Task: estimate the rev-vdW-DF2 result for tetragonal MgSn3O4 (space group I4mm).
Answer: calculated max. energy gap near E_F 1.484 eV and calculated highest occupied to lowest unoccupied eigenvalue gap 1.484 eV

Q: What does DFT (PBEsol) give for a neutral Sc vacancy (7-fold site) in Sc2CSe (space group R3m) (28-atom cell)?
A: The total spin magnetic moment of the cell is 3 μB and the largest local spin magnetic moment μ_spin is 1.043 μB.

Task: estimate the DFT-LDA result for the (010) surface of Ta2AsP (space group Imm2) (10.2 Å film).
Answer: WF 4.93 eV

Task: estimate the DFT (PBEsol) result for Ga substituting for Cu (Ga_Cu) in cubic CaCuH3 (space group Pm-3m) (1 in 8).
Answer: density of electronic states g(E) within roughly 0.4 eV on either side of the Fermi level 0.065 states/eV per atom

Task: estimate the DFT (PBEsol) result for the (110) face of monoclinic CaGa2C2 (space group P2/m) (10.2 Å film) (remark: doubtful: it includes the strain energy of another functional's geometry).
Answer: surface energy σ 0.18 J/m2

Q: What does DFT-LDA give for a (110) surface slab of LaAu (about 10 Å thick, with Y for the outermost La)?
A: The density of electronic states g(E) within roughly 0.2 eV on either side of the Fermi level is 0.817 states/eV per atom.

Task: estimate the DFT-LDA result for the (11-20) face of trigonal InAlAsSb (space group P3m1) (10.8 Å film).
Answer: electron affinity χ 4.19 eV

Q: What does r2SCAN meta-GGA give for As substituting for Te (site 1 of 2) in Cd3SeTe2 (space group P31m) (8.33% As)?
A: The unit-cell parameter a is 7.806 angstrom, the unit cell dimension c is 7.438 angstrom, the average distance from the dopant site to its 4 nearest neighbors is 2.598 angstrom and the volume change per atom is -1.405 %.